SCAN run on (11-20) In2NP surface [P3m1], 9.7 Å thick film finished: electron affinity = 4.8 eV
WC run on (001) rutile TiO2 surface [P42/mnm], 7.4 Å thick film finished: electron affinity = 4.2 eV [measured: TiO2 (rutile, P42/mnm): electron affinity 4 eV]
LAK run on (11-20) ordered Ga0.5Al0.5P surface [R3m], 9.7 Å thick film finished: electron affinity = 4.3 eV
DFT-PBE run on LaBiO2I2, nanosheet (remark: doubtful) finished: electron affinity = 4.8 eV
DFT (LDA) run on (11-20) Si2CGe surface [P3m1], 6.9 Å thick film finished: electron affinity = 4.4 eV
RPBE+D3 run on In2SeS [R3m], sheet, 1 layer (remark: doubtful) finished: electron affinity = 4.3 eV
DFT-HSE06 run on 3R-WS2, nanosheet, 5 monolayers (remark: doubtful) finished: electron affinity = 3.7 eV
HSE06@PBE run on (110) zinc-blende AlP surface, 5.8 Å thick film finished: electron affinity = 4.9 eV
DFT (LDA) run on (010) ordered Mg0.4Cd0.2Zn0.4Te surface [Imm2], 6.7 Å thick film finished: electron affinity = 3.6 eV
BLYP run on Hf2Zr2Se5S3, sheet finished: electron affinity = 4.9 eV
DFT-PBE run on (100) ordered Zr0.5Ti0.5O2 surface [C2/m], 10.3 Å thick film finished: electron affinity = 4.0 eV
DFT-PBEsol run on ZnTe, (10-10) film, about 11 Å thick, with S for the outermost Te finished: electron affinity = 4.1 eV
DFT-HSE06 run on Cu4OSe [P-43m], (110) surface, 13.2 Å film finished: electron affinity = 4.5 eV
AM05 run on (100) TiSnO4 surface [I-4m2], 7.8 Å thick film finished: electron affinity = 4.6 eV
revPBE run on WSSe [Cm], nanosheet, 3 monolayers (remark: doubtful) finished: electron affinity = 3.8 eV
DFT-PBEsol run on Li4BaN2 [I41/amd], (110) surface, 6.8 Å film finished: electron affinity = 1.9 eV
DFT-HSE06 run on (110) zinc-blende CdO surface, 10.6 Å thick film finished: electron affinity = 5.1 eV
HSE06@PBE run on SnPS3, Ga_Sn in a sheet, 1 in every 6 substituted finished: electron affinity = 4.7 eV
DFT-PBE run on (110) zircon-type ZrSiO4 surface, 4.7 Å thick film finished: electron affinity = 3.9 eV
DFT-PBEsol run on (010) CdP4 surface [P21/c], 5.1 Å thick film (remark: doubtful: the cells may differ in a second way, such as a distortion that only some of them made, so their differences needn't come from the stated change) finished: electron affinity = 4.8 eV
DFT-PBE run on (11-20) AlB2P3 surface [P3m1], 6.8 Å thick film finished: electron affinity = 4.7 eV
revTPSS run on InTaO4, slab model of the (001) surface, film thickness ~8 Å finished: electron affinity = 3.8 eV
rev-vdW-DF2 run on ReSSe [P-1], nanosheet, 1L finished: electron affinity = 4.0 eV
PBE+D3(BJ) run on CdSbSe3 [C2/m], nanosheet, 2 monolayers (remark: doubtful: the cells may differ in a second way, such as a distortion that only some of them made, so their differences needn't come from the stated change) finished: electron affinity = 5.5 eV